DFT results

Al₃Ru₂ (No. 139), zinc diffusion via vacancies, on the Ru sublattice, in a pair with one Ru vacancy | PBEsol on r2SCAN geometries (remark: not checked against measurements) | solute-vacancy binding energy (positive if they attract): 0.38 eV
amorphous In-Ga mixed oxide with a molar In-to-Ga ratio of 2:1, O atom (bonded to 2 In and 1 Ga at 1.82 to 2.14 Å), defect-free, melt-quenched sample 5 | LAK on r2SCAN geometries (remark: such values missed their lab check; a learned potential made the glass) | quadrupole coupling C_Q of ¹⁷O: 4.60 MHz
hydroxylated monoclinic HfO2(001), with 7.6 bridging OH per nm², adsorbed product of the step O-HfCl3* + H2O → O-HfCl2(OH)* + HCl (earlier: HfCl4 binds at O-H and loses Cl as HCl), coverage 0.95 per nm² | r2SCAN on r2SCAN+rVV10 geometries (remark: the product may have lower forms) | shift of the vacuum level by the adsorbate (relative to the adsorbate-free surface): 0.64 eV
α-cristobalite SiO2(101) with 2.4 OSiMe3 and 2.4 OH per nm², band of the antisymmetric Si-C stretch of CH3 bonded to Si (mixed with the rock of CH3 bonded to Si; 3 modes per cell), 1.6 nm² cell | r2SCAN+rVV10 (remark: such values missed their lab check in r2SCAN+rVV10; one of several forms of this termination; less sure, as it couples to atoms that were held) | harmonic wavenumber (intensity-weighted mean): 693 cm-1 | harmonic wavenumber with D in place of H: 558 cm-1